{"formula": "(100) germanium substrate, originally bare with buckled dimers in a p(2×2) pattern, that has taken up 0.8 × 10¹⁴ HCl/cm²", "case": "recoil ejection of GeCl from the surface, 6.716 eV of recoil energy imparted along the outward normal to the entire GeCl moiety, attached via 3 Ge–Ge bonds with its Ge lying 2.04 Å beneath the topmost atom, 1.28 nm² simulation cell, 0 K, single run", "xc": "r2SCAN molecular dynamics", "magnetic moment within the GeCl's atomic spheres (at 165.79 fs) [μB]": 0.25, "magnetic moment within the GeCl's atomic spheres (at 209.79 fs) [μB]": 0.29, "magnetic moment within the GeCl's atomic spheres (at 260.39 fs) [μB]": 0.38}